DFT results

According to HSE06 hybrid DFT, Sc_Hf in o-hafnia (Pca21, no. 29) (charge +1, spin 1, about C1 symmetry, nucleus: Hf with 7 O at 2.02 to 2.25 Å, 2.25 Å from the atom with the most spin) (remark: a lower, rearranged state exists; the electron may be partly the host's own) has a local spin population from Voronoi analysis of -0.012 electrons, a N_p↑ − N_p↓ in the atom's PAW sphere of -0.001 electrons and a d-projected spin magnetization within the atom's PAW sphere of -0.012 electrons.
At the DD-PBE0 on HSE06 geometries level, the B_Si–Cl_C center in 4H-silicon carbide (4H polytype, charge +1, spin 1/2, on the hexagonal site of C and the quasi-cubic site of Si, about C1 symmetry, nucleus: Si with 4 C at 1.89 to 1.91 Å and 1 Si at 2.64 Å, 2.64 Å from the atom with the most spin) shows a local spin population from Voronoi analysis of 0.054 electrons.